Calculated properties

Compound, Space group, Case, Theory, Remark, Formation energy [eV]
YHf₂N₃, "Immm, no. 71", "neutral N-site vacancy (site 1 of 2), 30-atom cell, from the pure elements", DFT-PBEsol, -, 3.61
ZrNi₂Cu, "I4/mmm, no. 139", "neutral Zr on the Ni site, 32-atom cell, from the pure elements", hybrid DFT (HSE06), doubtful: it includes the strain energy of another functional's geometry, 2.45
AuHf, "P4/nmm, no. 129", "neutral interstitial H, 32-atom cell, from the pure elements", DFT (r2SCAN), -, -0.81
AgHgPS₄, "Pc, no. 7", "neutral P on the Hg site, 28-atom cell, from the pure elements", hybrid DFT (HSE06), doubtful: it includes the strain energy of another functional's geometry, 2.33
FeSb₂O₆, "P4₂/mnm, no. 136", "neutral Fe-site vacancy, 36-atom cell, from the pure elements", DFT-PBEsol, -, 2.38
HfZrSn₂S₈, "P2/m, no. 10", "neutral interstitial Cu, 24-atom cell, from the pure elements", rVV10, -, -0.49
Ti₄Nb₄Si₅Ge₃, "Pm, no. 6", "neutral Nb-site vacancy (next to 4 Ge, 2 Nb, 4 Si and 2 Ti), 32-atom cell, from the pure elements", BLYP, doubtful: it includes the strain energy of another functional's geometry, 0.55
SnSi₉, "I4̄, no. 82", "neutral Si on the Sn site, 40-atom cell, Sn-rich", vdW-DF-C09, doubtful: it includes the strain energy of another functional's geometry, -0.42
Al₇P₂As₅, "Cm, no. 8", "neutral As-site vacancy (site 4 of 5), 42-atom cell, from the pure elements", DFT (LDA), doubtful: it includes the strain energy of another functional's geometry, 4.09
Pb2SnS2Se, P1, "neutral Sn-on-Se antisite (next to 3 Pb and 3 Sn), 36-atom cell, from the pure elements", hybrid DFT (HSE06), -, 2.06
AuCu₄, "C2/m, no. 12", "neutral Au-site vacancy, 30-atom cell, Au-rich", r2SCAN+D3(BJ), -, 1.73
Cd₇S₂Te₅, "R3m, no. 160", "neutral Cd-site vacancy (site 1 of 7), 42-atom cell, from the pure elements", MACE-MPA-0 (machine-learned potential), -, 1.90
Be12Nb, I4/mmm, "neutral Nb vacancy, 52-atom cell, Nb-rich", DFT-PBEsol, -, 4.04
Bi₂InSe₄I, "C2/m, no. 12", "neutral Se on the Bi site, 24-atom cell, from the pure elements", r2SCAN+SOC, doubtful: it includes the strain energy of another functional's geometry, 2.05
Pb₂Sn₂SSe₃, "R3̄m, no. 166", "neutral S-site vacancy, 32-atom cell, from the pure elements", DFT (r2SCAN), -, 2.43
Co₄B₃, "C2/c, no. 15", "neutral B-site vacancy (10-fold site), 42-atom cell, B-rich", hybrid DFT (HSE06), doubtful: it includes the strain energy of another functional's geometry, 0.10
Fe₃GaGe₂, "P6/mmm, no. 191", "neutral Ge-site vacancy, 36-atom cell, from the pure elements", DFT-PBEsol, -, 2.96
LiBaP, P63/mmc, "neutral F interstitial, 24-atom cell, from the pure elements", DFT-PBEsol, -, -3.71
Sr₄Ga₃Ge, "Pmm2, no. 25", "neutral Ga-site vacancy (site 2 of 3), 32-atom cell, from the pure elements", hybrid DFT (HSE06), doubtful: it includes the strain energy of another functional's geometry, 1.29
TaZnAl₂, "P4/mmm, no. 123", "neutral Ta-site vacancy, 32-atom cell, from the pure elements", hybrid DFT (HSE06), doubtful: it includes the strain energy of another functional's geometry, -0.36
Fe₄PtNi₃, "P4/mmm, no. 123", "neutral Ni-site vacancy (site 2 of 3), 32-atom cell, from the pure elements", BEEF-vdW, doubtful: it includes the strain energy of another functional's geometry, 1.66
Co₃Pt₅, "Cmmm, no. 65", "neutral Pt-site vacancy (site 2 of 3), 32-atom cell, Co-rich", DFT (r2SCAN), doubtful, 1.75
Sr₅Zn₆, "Cmmm, no. 65", "neutral Zn-site vacancy (site 2 of 3), 33-atom cell, Sr-rich", r2SCAN+SOC, doubtful: it includes the strain energy of another functional's geometry, 0.35
CdHg₃Se₃Te, "R3m, no. 160", "neutral Te on the Cd site, 32-atom cell, from the pure elements", DFT (LDA), doubtful: it includes the strain energy of another functional's geometry, 2.17
Sr₂SnSb₂, "P4/mbm, no. 127", "neutral interstitial H, 30-atom cell, from the pure elements", DFT (r2SCAN), doubtful, 0.13
BaPtBiO6, P312, "neutral O vacancy, 27-atom cell, from the pure elements", hybrid DFT (HSE06), doubtful: it includes the strain energy of another functional's geometry, -0.41
Mg₃Pt₃Al₂, "P6₃/mcm, no. 193", "neutral Mg on the Pt site, 32-atom cell, from the pure elements", DFT (r2SCAN), -, 2.02
Ti₃WMo₂B₄, "Amm2, no. 38", "neutral Mo on the Ti site (10-fold site), 30-atom cell, from the pure elements", DFT-PBEsol, -, 0.12
PdTl₂F₅, "P4/mmm, no. 123", "neutral native F interstitial, 32-atom cell, from the pure elements", DFT-PBEsol, doubtful, -1.92
Ga₇P₃AsSb₃, "P1, no. 1", "neutral Ga-site vacancy (site 2 of 7), 42-atom cell, from the pure elements", PET-OMat-S (machine-learned potential), -, 2.18
HfZrGe₂O₈, "Pm, no. 6", "neutral O-site vacancy (site 6 of 8), 24-atom cell, from the pure elements", DFT (r2SCAN), -, 4.82
In₄NP₃, "Amm2, no. 38", "neutral P-site vacancy (site 2 of 2), 32-atom cell, from the pure elements", PET-OMat-S (machine-learned potential), -, 1.23